Computed values

| formula | system | theory | remark | result |
|---|---|---|---|---|
| fluorinated (-111) surface of monoclinic HfO2 with 18.3 F atoms per nm² | I atom (bonded to Hf; one of 3 alike) of intact adsorbed HfI4, 0.76 nm⁻² coverage | r2SCAN ΔSCF on r2SCAN+rVV10 geometries | its lab check passed, but had no case like this; the surface is metastable, as it has a lower form; at best metastable, as a reacted form is lower; a bond of the surface opens | I 3d5/2 BE (vs. E_vac of the adsorbate-free surface, one-point calibration to experiment) 625.14 eV |
| clean Si-Co-Si trilayer-terminated CoSi2(111) | I atom (bonded to Si) of intact adsorbed SiI4, 0.91 nm⁻² coverage | r2SCAN ΔSCF on r2SCAN+rVV10 geometries | its lab check passed, but had no case like this; at best metastable, as a reacted form is lower; a charge-transfer final state, so the main line may lie higher | I 3d5/2 core-level binding energy relative to EF (calibrated against one experimental peak) 619.46 eV |
| a-SiO2 with OH coverage of 4.1 nm⁻² | I atom (in a molecule with no bond to the surface; bonded to Si; one of 4 alike) of intact adsorbed SiI4, 0.69 nm⁻² coverage | r2SCAN ΔSCF on r2SCAN+rVV10 geometries | its lab check passed, but had no case like this; one small patch, and a learned potential made the glass; the surface is metastable, as it has a lower form | I 3d5/2 BE (vs. E_vac of the adsorbate-free surface, one-point calibration to experiment) 625.85 eV |
| TiN(111), with a full layer of NH in the places of the next N | I atom (bonded to Hf; accepting an H bond from N; one of 4 alike) of intact adsorbed HfI4, coverage 1.08 per nm² | PBEsol ΔSCF on r2SCAN+rVV10 geometries | its lab check passed, but had no case like this; an idealized termination | I 3d5/2 core-level binding energy relative to EF (calibrated against one experimental peak) 618.68 eV |